Calculated properties

| crystal | space group | theory | density of states at the Fermi level with spin-orbit coupling [per eV per atom] |
|---|---|---|---|
| Pt$_7$CaBa$_2$B$_2$ | R$\bar{3}$m | r2SCAN meta-GGA | 0.18 |